| formula | space group | case | theory | remark | result |
|---|---|---|---|---|---|
| Ga7 P5 Sb2 | R3m | +1.5% biaxial strain parallel to (10-10), zero out-of-plane strain | PBEsol | - | mean nearest-neighbor separation 2.410 angstrom; minimum distance from P to its nearest neighbors 2.363 angstrom; maximum first-shell P–neighbour separation r<sub>max</sub> 2.438 angstrom |
| Co5 Mo2 Rh1 | Amm2 | +3% biaxial strain parallel to (010), zero out-of-plane strain | PBEsol | - | mean nearest-neighbor separation 2.532 angstrom; minimum distance from Mo to its nearest neighbors 2.515 angstrom; maximum first-shell Mo–neighbour separation r<sub>max</sub> 2.711 angstrom |
| Mo3 Zr1 | Immm | with the lattice vectors of TiMo<sub>3</sub> | r2SCAN | - | mean nearest-neighbor separation 2.692 angstrom; average Zr-site bond length (14 nearest neighbors) 2.914 angstrom |
| Co1 Ni9 Pt2 | P4/mmm | with the lattice vectors of Mn<sub>2</sub>CoNi<sub>9</sub> | r2SCAN | - | mean nearest-neighbor separation 2.457 angstrom; average Pt-site bond length (12 nearest neighbors) 2.527 angstrom |
| O3 W1 | P-42<sub>1</sub>m | +1.5% biaxial strain parallel to (110), zero out-of-plane strain | HSE06 | - | mean nearest-neighbor separation 1.783 angstrom; minimum distance from O to its nearest neighbors 1.755 angstrom; maximum first-shell O–neighbour separation r<sub>max</sub> 2.039 angstrom |
| Ag2 Au4 Cd3 | C2/m | -2.4% biaxial strain parallel to (010), zero out-of-plane strain | r2SCAN | - | mean nearest-neighbor separation 2.775 angstrom; minimum distance from Cd to its nearest neighbors 2.708 angstrom; maximum first-shell Cd–neighbour separation r<sub>max</sub> 3.020 angstrom |
| Hg1 O1 | Pnma | with the lattice vectors of SnO | rev-vdW-DF2 | doubtful | mean nearest-neighbor separation 2.416 angstrom; average Hg-site bond length (3 nearest neighbors) 2.508 angstrom |
| Al1 Co1 Pt1 Zr1 | F-43m | with the lattice vectors of TiCoPtAl | r2SCAN | - | mean nearest-neighbor separation 2.627 angstrom; average Zr-site bond length (8 nearest neighbors) 2.627 angstrom |
| InGaS2 | P3m1 | on the lattice of InGaSe2 | HSE06+D3 | - | mean nearest-neighbor separation 2.476 angstrom; average S-site bond length (3 nearest neighbors) 2.476 angstrom |
| SmSnO | P4/nmm | on the lattice of LuSnO | PBEsol | - | mean nearest-neighbor separation 2.486 angstrom; average Sm-site bond length (4 nearest neighbors) 2.219 angstrom |
| Al2 S3 | I4<sub>1</sub>md | with the lattice vectors of Al<sub>2</sub>Se<sub>3</sub> | HSE06 | - | mean nearest-neighbor separation 2.266 angstrom; mean radius of the first coordination shell around the sulfur site 2.320 angstrom |
| I3 Y1 | P6<sub>3</sub>/m | with the lattice vectors of NpI<sub>3</sub> | PBEsol | - | mean nearest-neighbor separation 3.169 angstrom; average Y-site bond length (9 nearest neighbors) 3.253 angstrom |
| K2SrTa2O7 | I4/mmm | -3% uniaxial strain along [110], other dimensions held | HSE06 | - | mean nearest-neighbor separation 2.127 angstrom; minimum distance from O to its nearest neighbors 1.849 angstrom; maximum first-shell O–neighbour separation r<sub>max</sub> 2.118 angstrom |
| Ag1 O6 Sr2 W1 | C2/m | ε = +3.6% along [001], all other strain components zero | r2SCAN | - | mean nearest-neighbor separation 2.077 angstrom; minimum distance from Sr to its nearest neighbors 2.515 angstrom; maximum first-shell Sr–neighbour separation r<sub>max</sub> 2.876 angstrom |
| Ni5 Zn1 | Cmmm | with the lattice vectors of MgNi<sub>5</sub> | PBEsol | - | mean nearest-neighbor separation 2.477 angstrom; average Zn-site bond length (12 nearest neighbors) 2.525 angstrom |
| Cd1 F3 Na1 | R3c | ε = +2% along [11-20], all other strain components zero | HSE06 | - | mean nearest-neighbor separation 2.239 angstrom; minimum distance from Na to its nearest neighbors 2.295 angstrom; maximum first-shell Na–neighbour separation r<sub>max</sub> 2.428 angstrom |
| Re2 V1 | Fd-3m | with the lattice vectors of VMn<sub>2</sub> | PBEsol | - | mean nearest-neighbor separation 2.428 angstrom; average Re-site bond length (6 nearest neighbors) 2.296 angstrom |
| Cd1 S4 Sn3 | Pm-3m | -2.4% biaxial strain parallel to (001), zero out-of-plane strain | r2SCAN | - | mean nearest-neighbor separation 2.792 angstrom; minimum distance from Sn to its nearest neighbors 2.792 angstrom; maximum first-shell Sn–neighbour separation r<sub>max</sub> 2.861 angstrom |
| Ru7 Ti2 | Fmmm | with the lattice vectors of Ti<sub>2</sub>Co<sub>7</sub> | r2SCAN | - | mean nearest-neighbor separation 2.348 angstrom; mean radius of the first coordination shell around the ruthenium site 2.568 angstrom |
| Co1 Fe2 Pd9 | P4/mmm | shear strain of +6.75% between the [001] and [100] directions | PBEsol | - | mean nearest-neighbor separation 2.605 angstrom; minimum distance from Pd to its nearest neighbors 2.600 angstrom; maximum first-shell Pd–neighbour separation r<sub>max</sub> 2.800 angstrom |
| Ca1 Mn1 Ru1 Si2 | I-4m2 | UUD spin structure | PBEsol | - | mean nearest-neighbor separation 2.512 angstrom |
| Br1 In1 O1 | Pmmn | with the lattice vectors of TlOBr | r²SCAN+D3(BJ) | - | mean nearest-neighbor separation 2.354 angstrom; average In-site bond length (4 nearest neighbors) 2.230 angstrom |
| Cu2Sb-type MnAlGe | - | ε = +1% along [100], all other strain components zero | PBEsol | - | mean nearest-neighbor separation 2.508 angstrom; minimum distance from Ge to its nearest neighbors 2.499 angstrom; maximum first-shell Ge–neighbour separation r<sub>max</sub> 2.737 angstrom |
| Au3 Cu2 La2 | C2/m | with the lattice vectors of La<sub>2</sub>Pd<sub>2</sub>Au<sub>3</sub> | r2SCAN | - | mean nearest-neighbor separation 2.832 angstrom; average Cu-site bond length (10 nearest neighbors) 2.983 angstrom |